## hexagonal delafossite ScCuO$_{2}$, (11-20) surface plane, film 6.4 angstroms in thickness
r²SCAN results
E$_{vac}$ − E$_{CBM}$: 1.82 eV

## GaBAsSb in #160, V$_\text{As}$ (q = 0) center, 28-atom supercell, elemental reference states
MACE-MPA-0 (machine-learned potential) results
ΔE$_{f}$: 1.66 eV

## CdZn$_{5}$S$_{6}$ in #156, V$_\text{S}$ (q = 0) center (site 6 of 6), 36-atom supercell, elemental reference states
PET-OMat-S+D3(BJ) (machine-learned potential) results
ΔE$_{f}$: 3.98 eV

## titanium (Ti) in #225, (001) surface plane, film 8.1 angstroms in thickness
GGA-PBE results
remark: doubtful: it includes the strain energy of another functional's geometry
surface energy γ: 1.57 J/m2
lab value: Ti (phase not stated): mean surface energy = 1.69 J/m² (solid-vapor, at the melting point)

## nickel cobalt sulfide (NiCo$_{2}$S$_{4}$) in #141, Co$_\text{i}$ (q = 0) center, simulation box of 28 atoms
LDA results
near-Fermi-level density of states (DOS, window half-width ≈ 0.4 eV): 0.467 states/eV per atom

## HfSn$_{3}$Se$_{8}$ in #164, ultrathin sheet, 1 ML
optB88-vdW results
calculated band gap: 0.27 eV

## 2H-tin(IV) sulfide
optB88-vdW results
calculated band gap: 1.11 eV
lab value: band gap = 2.22 eV (CdI2 type, single crystal, 300 K, indirect, allowed transitions, optical absorption)

## rutile (titania), (100) surface plane, film 7.0 angstroms in thickness
Buckingham (force field) results
surface energy γ: 2.09 J/m2
lab value: TiO2 (rutile, P42/mnm): mean surface energy = 2.2 J/m² (anhydrous surface)

## ordered Ga$_{0.75}$Al$_{0.25}$P in #38
PBE0@PBE results
calculated band gap: 2.91 eV

## NaH$_{6}$Al$_{3}$Se$_{2}$O$_{14}$ in #166, V$_\text{H}$ (q = 0) center, simulation box of 26 atoms
GGA-PBE results
total spin magnetic moment of the cell: 1 μB
maximum site-projected spin moment: 0.433 μB

## TaW$_{2}$ZrS$_{8}$ in #25
GFN1-xTB (tight binding) results
remark: doubtful: it relaxed to a cell whose proportions differ from the given one's by over 8%
average volume per atom: 17.8 Å3/atom

## Al3InP4 in P-43m, neutral P vacancy, 32-atom cell
rev-vdW-DF2 results
maximum site-projected spin moment: 0.047 μB

## ordered Ge$_{0.5}$Si$_{0.5}$O$_{2}$ in #20, (110) surface plane, film 5.1 angstroms in thickness
PBE+D3 results
E$_{vac}$ − E$_{CBM}$: 4.25 eV

## Al$_{2}$GaPAs$_{2}$ in #44, (100) surface plane, film 7.9 angstroms in thickness
GGA-PBE results
ionization potential: 5.32 eV

## ordered Cd$_{0.5}$Zn$_{0.5}$O in #31, (100) surface plane, film 8.5 angstroms in thickness
HSE06@PBE results
calculated band gap: 2.23 eV

## ordered Ba$_{0.5}$Ca$_{0.5}$PbTi$_{2}$O$_{6}$ in #38
GGA-PBE results
remark: doubtful
effective mass of electrons: 0.93 m_0

## ScTaO4 in Cmmm, W substituting for Ta, under -3% of biaxial strain in the (100) plane ({110} on the underlying tetragonal axes), 1 in 4
rSCAN results
remark: doubtful: it includes the strain energy of another functional's geometry
substitution energy: 3.40 eV

## B2 MgAu, (110) surface plane, film 11.5 angstroms in thickness
LDA results
remark: doubtful: it includes the strain energy of another functional's geometry
surface energy γ: 1.05 J/m2

## ordered CsPbBr$_{0.5}$Cl$_{2.5}$ in #139
GGA-PBEsol results
direction-averaged hole mass m$_{h}$ (harmonic mean): 0.169 m_0

## ordered Cd$_{0.5}$Zn$_{0.5}$Se$_{0.5}$Te$_{0.5}$ in #156, V$_\text{Zn}$ (q = 0) center, 36-atom supercell, elemental reference states
GGA-PBE results
remark: doubtful: it includes the strain energy of another functional's geometry
ΔE$_{f}$: 2.17 eV

## CsCl-type ruthenium aluminide, (110) surface plane, film 6.4 angstroms in thickness
GGA-PBEsol results
near-Fermi-level density of states (DOS, window half-width ≈ 0.2 eV): 0.987 states/eV per atom

## AuGa in #62, (010) surface plane, film 5.6 angstroms in thickness
RPBE results
remark: doubtful: it includes the strain energy of another functional's geometry
surface energy γ: 0.56 J/m2

## In2Ga2AlP5 in R3m, (11-20) surface, 4.0 Å film
revPBE+D3(BJ) results
E$_{vac}$ − E$_{CBM}$: 3.59 eV

## ordered Ga$_{0.25}$Al$_{0.75}$P$_{0.75}$As$_{0.25}$ in #25, V$_\text{P}$ (q = 0) center (site 3 of 3), 32-atom supercell, elemental reference states
MACE-MPA-0 (machine-learned potential) results
ΔE$_{f}$: 3.17 eV

## GeNiSi in #216, (110) surface plane, film 9.9 angstroms in thickness
GGA-PBEsol results
remark: doubtful: it includes the strain energy of another functional's geometry
surface energy γ: 1.19 J/m2

## MgZnGeO$_{4}$ in #74
SevenNet-0 (machine-learned potential) results
Debye temperature derived from elastic moduli: 578.3 K

## Ti$_{2}$Al$_{5}$ in #166, Si$_\text{Al}$ center (site 1 of 3), 20% Si doping
GGA-PBEsol results
cell length a: 2.869 Å
unit-cell parameter c: 47.06 Å
average of the 12 shortest interatomic distances from the doping site: 2.779 Å
volume change per atom: -2.674 %

## TiNb$_{3}$Al$_{2}$C$_{2}$ in #156, V$_\text{Al}$ (q = 0) center (next to 6 Al and 6 Nb), simulation box of 32 atoms
GGA-PBE results
average nearest-neighbor outward relaxation at the defect site: -0.015 Å
maximum host-atom displacement: 0.078 Å

## Ga$_{6}$As$_{2}$PSb$_{3}$ in #157
PBEsol+D3(BJ) results
remark: doubtful: it includes the strain energy of another functional's geometry
E$_{form}$: -0.10 eV/atom

## tetragonal hafnium dioxide, (100) surface plane, film 5.3 angstroms in thickness
GGA-PBE results
E$_{vac}$ − E$_{CBM}$: 2.08 eV
lab value: HfO2 (phase not stated): electron affinity = 2.5 eV

## Ta2O5 in Pmmn, (010) surface, 13.1 Å film
GGA-PBEsol results
ionization potential: 5.67 eV

## zinc thioaluminate (ZnAl$_{2}$S$_{4}$) in #160, ultrathin sheet, 1 ML
revPBE+D3(BJ) results
remark: doubtful
work function φ: 3.01 eV